{"compound": "orthorhombic MgPd2Au8", "space_group": "Immm, #71", "method": "DFT (r2SCAN)", "mean interband ε2 from 800 to 2500 nm": 25}
{"compound": "monoclinic C7H7MgNO6", "space_group": "C2/c, #15", "method": "r2SCAN+rVV10", "mean Bader basin volume (N) [Å³]": 13.9, "mean Bader basin volume (H) [Å³]": 3.1, "mean Bader basin volume (Mg) [Å³]": 4.9, "mean Bader basin volume (C) [Å³]": 8.1, "mean Bader basin volume (O) [Å³]": 16.6}
{"compound": "tetragonal TiNi5Sb", "space_group": "P4/mmm, #123", "method": "DFT (r2SCAN)", "calculated band gap [eV]": 0.0}
{"compound": "MnRh4Ga5", "space_group": "P4/mmm", "method": "DFT (r2SCAN)", "energy of formation [eV/atom]": -0.6}
{"compound": "La2Pd4Ge3Sb", "space_group": "P-4m2", "method": "DFT (r2SCAN)", "wavelength (dip in reflectance) [nm]": 420, "reflectance (dip in reflectance) [%]": 34}
{"compound": "C36H22F10", "space_group": "P-1", "method": "r2SCAN+rVV10", "energy of formation [eV/atom]": -0.3}
{"compound": "K6HBr3Cl2", "space_group": "C2/m", "method": "r2SCAN+rVV10 shifted to the HSE06 gap", "onset of direct absorption at 1 per μm [eV]": 5.18, "calculated onset above band gap [eV]": 0.15, "onset of direct absorption at 10 per μm [eV]": 5.33, "direct absorption at 589 nm [per μm]": 0.00, "efficiency of an ideal solar cell 0.5 μm thick by direct absorption [%]": 0.0}
{"compound": "Ba2Pd3PtGa4", "space_group": "P-4m2", "method": "DFT (r2SCAN)", "bulk modulus [GPa]": 76}
{"compound": "K2Cd(SeCN)4·2H2O", "space_group": "C2/c", "method": "r2SCAN+rVV10", "shear modulus [GPa]": 6.1, "Young's modulus [GPa]": 16.2, "Poisson ratio": 0.31, "density [g/cm³]": 2.83, "hydrostatic bulk modulus [GPa]": 14.3, "universal anisotropy index": 0.81}
{"compound": "rhombohedral RbLi6NbO6", "space_group": "R-3m, #166", "method": "r2SCAN shifted to the HSE06 gap", "refractive index at long wavelengths": 1.84, "electronic permittivity": 3.40, "refractive index at 589 nm": 1.88, "birefringence at long wavelengths": 0.042, "birefringence at 589 nm": 0.045, "Abbe number": 35}
{"compound": "triclinic C20H24N2", "space_group": "P-1, #2", "method": "r2SCAN+rVV10", "elastic constant (C24) [GPa]": -3.6, "elastic constant (C25) [GPa]": 0.4, "elastic constant (C26) [GPa]": -1.2, "elastic constant (C34) [GPa]": 1.9, "elastic constant (C35) [GPa]": 5.4, "elastic constant (C36) [GPa]": -2.1}
{"compound": "YSc2Fe9", "space_group": "R-3m", "method": "DFT (r2SCAN)", "states at the Fermi level per eV per atom of its element (Y 4d)": 0.36, "states at the Fermi level per eV per atom of its element (Sc 3d)": 0.36, "states at the Fermi level per eV per atom of its element (Fe 3d)": 0.52}
{"compound": "tetragonal MgCuGe", "space_group": "I4/mmm, #139", "method": "DFT (r2SCAN)", "states at the Fermi level per eV per atom of its element (Cu 3d)": 0.080, "states at the Fermi level per eV per atom of its element (Ge 4s)": 0.045, "states at the Fermi level per eV per atom of its element (Ge 4p)": 0.37}
{"compound": "tetragonal Cs3In2Br7", "space_group": "I4/mmm, #139", "method": "r2SCAN+rVV10", "reflectance (450 nm) [%]": 9, "reflectance (550 nm) [%]": 6, "reflectance (633 nm) [%]": 4, "reflectance (650 nm) [%]": 3}
{"compound": "orthorhombic RbBa2NpO5", "space_group": "Immm, #71", "method": "hybrid DFT (HSE06)", "calculated least direct gap [eV]": 3.01}
{"compound": "tetragonal Sr10MgRu4O20", "space_group": "I4/m, #87", "method": "DFT (r2SCAN)", "mean Bader basin volume (Sr) [Å³]": 16.4, "mean Bader basin volume (Mg) [Å³]": 4.3, "mean Bader basin volume (Ru) [Å³]": 9.8, "mean Bader basin volume (O) [Å³]": 13.6}
{"compound": "orthorhombic Sr2CaSi2", "space_group": "Immm, #71", "method": "DFT (r2SCAN)", "plasma frequency [eV]": 1.32, "rms Fermi velocity [×10⁵ m/s]": 3.94, "resistivity times mean free path [×10⁻¹⁶ Ω m²]": 119, "lowest plasma frequency [eV]": 0.82, "highest plasma frequency [eV]": 1.70, "resistivity times mean free path along best axis [×10⁻¹⁶ Ω m²]": 69.5}
{"compound": "orthorhombic CsLiPaS3", "space_group": "Cmcm, #63", "method": "r2SCAN+rVV10", "quadrupole coupling size (Li) [MHz]": 0.056, "highest NQR line (Li) [MHz]": 0.031}
{"compound": "CaY3Rh4", "space_group": "P4/mmm", "method": "DFT (r2SCAN)", "states at the Fermi level [per eV per atom]": 0.38}
{"compound": "triclinic CaFeV(P2O7)2", "space_group": "P1, #1", "method": "r2SCAN+U", "electrons per atom (filled shells, Fe 3d)": 6.2, "band centre from the valence band top (filled shells, Fe 3d) [eV]": -3.17, "electrons per atom (filled shells, V 3d)": 2.9, "band centre from the valence band top (filled shells, V 3d) [eV]": -4.56, "electrons per atom (filled shells, P 3p)": 1.1, "band centre from the valence band top (filled shells, P 3p) [eV]": -7.04}
{"compound": "rhombohedral Ti2AlN", "space_group": "R-3m, #166", "method": "DFT (r2SCAN)", "quadrupole coupling size (Al) [MHz]": 16.4, "highest NQR line (Al) [MHz]": 4.91, "field gradient Vzz (N) [×10²¹ V/m²]": 0.30, "field gradient's asymmetry (N)": 0.00, "quadrupole coupling size (N) [MHz]": 0.147, "highest NQR line (N) [MHz]": 0.110}
{"compound": "orthorhombic Ba4Sb2SiSe11", "space_group": "Cmc2_1, #36", "method": "r2SCAN+rVV10", "density [g/cm³]": 5.29, "lab value": "Ba4Sb2SiSe11 (orthorhombic): density = 5.291 g/cm³ (170 K, X-ray density)"}
{"compound": "tetragonal Ta2FeRh", "space_group": "P4/mmm, #123", "method": "DFT (r2SCAN)", "nearest neighbours (Ta–Fe) [Å]": 2.64, "nearest neighbours (Ta–Rh) [Å]": 2.78}
{"compound": "monoclinic Ba2B5O9(OH)", "space_group": "P2_1/c, #14", "method": "DFT (r2SCAN)", "energy of formation [eV/atom]": -2.7}
{"compound": "rhombohedral YPdCu2Ga4", "space_group": "R-3m, #166", "method": "DFT (r2SCAN)", "electrons per atom (filled shells, Ga 4s)": 1.1, "band centre from the Fermi level (filled shells, Ga 4s) [eV]": -6.85, "electrons per atom (filled shells, Ga 4p)": 2.3, "band centre from the Fermi level (filled shells, Ga 4p) [eV]": -3.53}
{"compound": "Pt2NbGe", "space_group": "Pmma", "method": "DFT (r2SCAN)", "states at the Fermi level per eV per atom of its element (Pt 5d)": 0.37, "states at the Fermi level per eV per atom of its element (Nb 4d)": 0.94, "states at the Fermi level per eV per atom of its element (Ge 4s)": 0.055, "states at the Fermi level per eV per atom of its element (Ge 4p)": 0.31}
{"compound": "tetragonal Ti2Co2Zn", "space_group": "P4/mbm, #127", "method": "DFT (r2SCAN)", "mean interband ε2 from 800 to 2500 nm": 38}
{"compound": "monoclinic Cd3(SeO3)2(SeO4)", "space_group": "P2_1, #4", "method": "DFT (r2SCAN)", "electron mass (along b) [m_e]": 0.85, "electron mass (at 9° from the normal to the bc plane) [m_e]": 1.3, "electron mass (at 9° from c) [m_e]": 2.1}
{"compound": "La5In2Si", "space_group": "Pbam", "method": "DFT (r2SCAN)", "mean Bader basin volume (La) [Å³]": 27.6, "mean Bader basin volume (In) [Å³]": 40.0, "mean Bader basin volume (Si) [Å³]": 34.5}
{"compound": "triclinic KMnP2Se7", "space_group": "P1, #1", "method": "r2SCAN+rVV10", "site moments (Mn) [μB]": 3.83}
{"compound": "Ba8BiP4", "space_group": "C2/m", "method": "r2SCAN+rVV10", "states at Fermi level with spin-orbit coupling [per eV per atom]": 0.18}
{"compound": "monoclinic LaGd3S6", "space_group": "P2_1/m, #11", "method": "DFT (r2SCAN)", "mean electron mass [m_e]": 0.78}